Calculated properties

Task: estimate the r2SCAN result for U3MnSb5 (space group P63/mcm).
Answer: absolute local spin moment on U including SOC 2.36 μB, absolute local spin moment on Mn including SOC 4.10 μB and total m<sub>s</sub> (with SOC) 11.54 μB per formula unit

Q: What does r2SCAN give for Ti<sub>6</sub>NiSn<sub>2</sub> (space group P-62m, #189)?
A: The Sn 5p electron count per atom (filled states) is 3.2 and the mean energy of the filled tin 5p states measured from the Fermi level is -2.99 eV.

Task: estimate the r2SCAN+U result for SrMg<sub>14</sub>NiO<sub>16</sub> (space group P4/mmm, #123).
Answer: DOS effective mass m<sub>d</sub>* of the conduction band 19 m_0, CB effective density of states at 300 K 2.1e+21 cm^-3, spacing of the two lowest conduction bands in the spin channel of the CBM 0.19 eV, hole eff. mass 0.77 m_0, valence-band density-of-states effective mass 5.2 m_0 and effective valence band density of states (300 K) 3e+20 cm^-3

Task: estimate the r2SCAN+rVV10 result for C<sub>8</sub>H<sub>7</sub>ClO<sub>3</sub> (space group P2<sub>1</sub>, #4).
Answer: ΔE<sub>f</sub> -0.4 eV atom⁻¹